rhombohedral In<sub>6</sub>IrO<sub>12</sub> (R-3, #148) by DFT-r2SCAN → largest atomic moment 1.14 μB, magnetisation 0.00 T, lead of parallel spins over the best other order -5 meV per magnetic atom
rhombohedral Cu<sub>3</sub>Si<sub>2</sub> (R-3m, #166) by DFT-r2SCAN → volume 12.2 Å³/atom
rhombohedral Sr<sub>4</sub>PdO<sub>6</sub> (R-3c, #167) by DFT-r2SCAN → density 5.65 g/cm³, energy above competing phases -29 meV/atom, cohesive energy 5.01 eV/atom
orthorhombic Ba<sub>3</sub>Pt<sub>4</sub>As<sub>4</sub> (Immm, #71), neutral vacancy on the Ba sublattice by DFT-r2SCAN → change of the net moment by a vacancy 0.00 μB